Simulation summary

formula; space group; case; method; E_vac − E_VBM [eV]
(01-12)-oriented WCa3O6 surface; R-3, No. 148; CaO2-terminated, with Ca beneath, from the bulk band edges; hybrid DFT (HSE06); 5.67
(10-10)-oriented rhombohedral BaCN2 surface; -; N-terminated, with Ba beneath, from the bulk band edges; DFT (r2SCAN); 4.26
(102)-oriented Ta3InO9 surface; P2_1/m, No. 11; terminated by 2 O, with O beneath, from the bulk band edges; hybrid DFT (HSE06); 8.16
(001)-oriented ordered Ba0.5Ca0.5O2 surface; P-1, No. 2; terminated by half a plane of O, with CaO2 beneath, from the bulk band edges; DFT (r2SCAN); 4.52